Calculated properties

Hf3SnO8 (P-43m, No. 215) | r²SCAN | V/N: 11.1 Å^3/atom
ordered BeHgS0.5Te1.5 (Pmm2, No. 25), -3% biaxial strain parallel to (001) | evGW0@r2SCAN | calculated Eg: 0.98 eV
KIF2 (P63/mmc, No. 194), +1.5% biaxial strain parallel to (10-10) | PET-MAD-S 1.6 (machine-learned potential) | V/N: 26.6 Å^3/atom
Cs2SrSnCl6 (Fm-3m) | HSE06 | calculated Eg: 4.47 eV
WInO4 (Cmmm, No. 65), +1% biaxial strain parallel to (001) | r²SCAN | min. optical phonon freq. at Γ (imag. as negative): 99.42 1/cm
Mg2AgInS4 (I-42m, No. 121) | r2SCAN+D4 | electron band mass: 0.24 m₀
CaMn2P2 (P-3m1), +0.75% uniaxial strain along [0001] | TPSS | net magnetization: 0.84 Bohr magnetons per atom
NiCu2Si (I-4m2) | vdW-DF-cx | electronic density of states near the Fermi level (within about 0.2 eV): 0.425 states/eV per atom | mean Fermi velocity ⟨vF⟩: 6.756 10⁵ m/s
Ag2GaAl2 (P2/m) | PBEsol | electronic density of states near the Fermi level (within about 0.2 eV): 0.359 states/eV per atom | free-carrier plasma energy averaged over all directions: 6.955 eV | product of resistivity and electron mean free path, averaged over directions: 10.91 10⁻¹⁶ Ω m²
BAl4Sb3As2 (R3m, No. 160) | PBEsol | formation energy: 0.07 eV per atom
ordered Zr2Ni2Al0.5Ga0.5Sb (I-4, No. 82) | LDA+U | V/N: 16.9 Å^3/atom
LiNbO3-type zinc metatitanate (R3c, No. 161), -1.5% biaxial strain parallel to (0001) | r²SCAN | min. optical phonon freq. at Γ (imag. as negative): 134.0 1/cm | average high-frequency dielectric constant: 5.500 | zero-frequency electronic refractive index (directional average): 2.345 | double refraction (ne − no): -0.111
ordered Hf0.5Ti0.5Ge (R-3m, No. 166) | r²SCAN | electron-phonon resistivity at 300 K: 29.8 micro-ohm cm
ordered In0.2Ga0.4Al0.4Sb (I-4m2, No. 119) | BLYP+D3(BJ) | calculated direct gap Eg,dir: 0.255 eV
CuIn4AlTe8 (P-42m, No. 111) | HSE06 | unit-cell parameter a: 6.257 angstrom | unit cell dimension c: 12.29 angstrom | density: 5.419 g/cm³ | avg. NN distance rNN: 2.671 angstrom
Cu2In (Cmcm, No. 63), at p = 4 GPa | PBEsol | min. optical phonon freq. at Γ (imag. as negative): 94.71 1/cm